First-principles data

Crystal, System, Method, Remark, Core-level In 3d binding-energy shift (relative to its element's mean in the defect-free film) [eV]
non-crystalline InGaZnO4 formed by cooling at 3 kelvin per picosecond, "In atom (neighbours O at 2.11, 2.12, 2.18 and 2.47 Å; H at 1.76 Å; nearest metal Zn at 3.30 Å; 1.76 Å from the defect) at an O vacancy holding two H (charge 0; as two H on metals; the missing O was bonded to 1 In, 1 Ga and 2 Zn; nearest metals Ga at 1.9 Å, Zn at 2.2 Å, In at 2.4 Å, Zn at 2.5 Å and Ga at 3.5 Å)", HSE06 ΔSCF on r²SCAN geometries, not checked against measurements; a learned potential made the glass, -0.05